Computed values

- white tin (Sn): r²SCAN magnetization M 0.0 μB/atom